First-principles data

tetragonal Au2CuMo in P4mm by GGA-PBEsol → bulk modulus B 199 GPa
orthorhombic Mo3TaV2 in Cmmm by optB86b-vdW → calculated bandgap 0.00 eV